| Crystal | Symmetry | Case | Method | Remark | Result |
|---|---|---|---|---|---|
| amorphous In-Ga-Zn oxide (In:Ga:Zn = 3:1:2) | - | Zn atom (bonded to 4 O; 3.94 Å from the defect) at interstitial H (charge -1; as a hydroxyl; nearest metals Ga at 2.3 Å, In at 2.7 Å, In at 2.7 Å, Zn at 3.1 Å and In at 3.2 Å) | r²SCAN | such values missed their lab check; a learned potential made the glass; metals trap two of the electrons, and in HSE06 such forms are almost never as stable as charge +1; includes a lasting rearrangement of the glass; the sign means little, as η is near 1 | ⁶⁷Zn NQCC (C_Q) 20.4 MHz; ηQ 0.91 |
| Co | P6₃/mmc | silicon atoms randomly occupying cobalt lattice sites, 12.0 per 100 lattice sites, begun with parallel moments | PBEsol | - | minimum interatomic distance r_min for Si-Si pairs 2.46 angstrom; d_min(Si–Co) 2.28 angstrom; minimum interatomic distance r_min for Co-Co pairs 2.35 angstrom |
| otherwise H-covered Si(001) with a (2×1) reconstruction | - | reaction GeH3* → GeH* + H2(g) (elimination from an adsorbed fragment; the group's H leaves with one of its own H atoms) at the two atoms of one dimer (Ge-GeH3 and Ge-H), 2.36 nm² cell | rev-vdW-DF2//r2SCAN+rVV10 | not checked against measurements | reaction energy to the separated products 1.10 eV; energy change of reaction up to the adsorbed products 1.14 eV; desorption energy of the gaseous product -0.04 eV |
| free-standing (01-11) film of 6 cation layers cut from hexagonal (P-3m1) La2O3 | - | indexed on a 3.9 × 3.9 × 6.1 Å cell, 2×1 cell, with 5 H2O taken up on each face per 55 Å² cell | one-shot HSE06 on r2SCAN+rVV10 orbitals and geometries | not checked against measurements | energy relative to the bulk hexagonal (P-3m1) phase and free H2O at 0 K -186.4 meV per cation |
| gas-phase reaction Si(CH3)3(N(C(CH3)(NCH(CH3)2))(CH(CH3)2)) → Si(CH3)3(N(C(CH3)(NCHCH3))(CH(CH3)2)) + CH3 | - | - | a collision-limit estimate on ωB97M(2)//PBE0-D3(BJ) with Lindemann falloff | not checked against measurements | log10 of an upper bound on the rate constant in s⁻¹ at 300 °C, in 100 Pa of N₂ -9.3 |
| bond-breaking attack of water aided by F⁻ on the Si–Si bond of the Si model cluster Si(SiH₃)(OH)₂-SiH₃ in aqueous solution | - | 3 further explicit waters, etchant at 1 mol/L, associative path | r2SCAN-D4/SMD//B3LYP-D4 | this method missed its lab check | reactant-complex free energy at 25 °C, referenced to the free reactants 2.2 kJ mol⁻¹; ΔG‡(TS1) vs. separated reactants (Si–O formation + H transfer, 25 °C) 68.0 kJ mol⁻¹; G(first intermediate, adduct) − G(separated reactants) at 25 °C 58.8 kJ mol⁻¹; Gibbs free energy of TS2 (Si–Si bond cleavage) relative to the separated reactants at 25 °C 63.8 kJ mol⁻¹; relative free energy of the bond-cleaved second intermediate bearing a new group on its center (25 °C, sum of isolated reactants set to zero) 30.4 kJ mol⁻¹; Gibbs energy ΔG of transition state 3 (involving 2 hydrogen transfers) at 25 °C referenced to the reactants at infinite separation 23.3 kJ mol⁻¹ |
| gaseous SbBr2 | - | name: antimony dibromide | ωB97X-D3(BJ) | - | zero-point energy EZP 0.039 eV |
| In-Ga-Zn oxide (amorphous, 1:3:2 metal atomic ratio) | - | O atom (neighbours Ga at 1.83 Å (which has 4 O), In at 2.16 Å (5 O), In at 2.30 Å (5 O), In at 2.55 Å (4 O); 2.75 Å from the defect) at an O vacancy holding one H (charge -1; as H on metal; the missing O was bonded to 2 In, 1 Ga and 1 Zn; nearest metals Ga at 1.8 Å, In at 1.9 Å, Zn at 2.6 Å, In at 3.0 Å and Ga at 3.6 Å) | LAK on r2SCAN geometries | such values missed their lab check; a learned potential made the glass; it may ionize in a larger cell; metals trap two of the electrons, and in HSE06 such forms are almost never as stable as charge +1 | ¹⁷O quadrupolar coupling constant C_Q -2.56 MHz; ηQ 0.61 |
| CO₂ on the mixed nickel/silicon-terminated NiSi (111) surface | - | - | detailed balance with unit sticking on r2SCAN+rVV10//rev-vdW-DF2 | the same calculation in rev-vdW-DF2 missed its lab check on binding energies | common logarithm of the desorption rate coefficient k_des in s⁻¹ at 200 °C 5.0; common logarithm of the desorption rate coefficient k_des in s⁻¹ at 300 °C 7.0; common logarithm of the desorption rate coefficient k_des in s⁻¹ at 400 °C 8.3 |
| Ir4 cluster adsorbed on clean AlN(10-10) | - | unreacted with the surface | PBEsol | the same calculation in r2SCAN+rVV10 missed its lab check; a larger cell may hold a lower, longer shape; the flat form isn't level | energy of the heaped or upright form less the flat-lying form 0.46 eV |
| gas-phase dissociative ionization e⁻ + MgEtCl → MgEt⁺ + Cl + 2 e⁻ | - | - | ωB97M-V//ωB97X-D3(BJ) | not checked against measurements | thermochemical onset at 0 K 11.31 eV |
| HfO₂ (polar orthorhombic Pca2₁) doped with Al on 6.25% of the cation sublattice and charge-balanced by vacancies on 1.56% of O sites | - | (001) film at -1% biaxial strain, one quasi-random Hf30Al2O63 cell, lowest unconstrained path found for polarization reversal in 32 formula units | PBEsol | not checked against measurements; the path passes a structure below both polar states | ΔEsw (switching barrier) 37.2 meV per formula unit |